Simulation summary

compound; case; method; remark; result
bare Pt(111); ordered monolayer of the phosphonic acid C6H7O3P (R-PO(OH)2 → RPO3* + H2, R = phenyl); optB88-vdW on rev-vdW-DF2 geometries; "not checked against measurements; a small difference, which magnifies errors"; "ΔE per added molecule (3.75 → 4.28 molecules/nm², ΔE < 0 favorable) -1.0 eV; ΔE per added molecule (4.28 → 5.00 molecules/nm², ΔE < 0 favorable) -0.6 eV"
pristine (110) surface of rutile SnO2; ordered monolayer of the carboxylic acid C12H24O2 (R-COOH → RCOO* + H*, R = undecyl, H* on a surface anion); BEEF-vdW on rev-vdW-DF2 geometries; "not checked against measurements; sensitive to the slab's thickness; a small difference, which magnifies errors; at one density or more, not every molecule is bonded to the surface; at one density or more, protons moved, so the layer isn't quite the equation's product"; ΔE per added molecule (3.11 → 4.66 molecules/nm², ΔE < 0 favorable) -1.5 eV
pristine (110) surface of rutile TiO2; ordered monolayer of the carboxylic acid C12H24O2 (R-COOH → RCOO* + H*, R = undecyl, H* on a surface anion); BEEF-vdW on rev-vdW-DF2 geometries; "not checked against measurements; sensitive to the slab's thickness; a small difference, which magnifies errors"; ΔE per added molecule (2.61 → 3.49 molecules/nm², ΔE < 0 favorable) -2.0 eV
bare GaN(10-10); ordered monolayer of the phosphonic acid C10H6F17O3P (R-PO(OH)2 → RPO3H* + H*, R = 1H,1H,2H,2H-perfluorodecyl, H* on a surface anion); optB88-vdW on rev-vdW-DF2 geometries; "not checked against measurements; a small difference, which magnifies errors; at one density or more, protons moved, so the layer isn't quite the equation's product"; "ΔE per added molecule (2.03 → 2.43 molecules/nm², ΔE < 0 favorable) -6.1 eV; ΔE per added molecule (2.43 → 3.04 molecules/nm², ΔE < 0 favorable) -7.0 eV"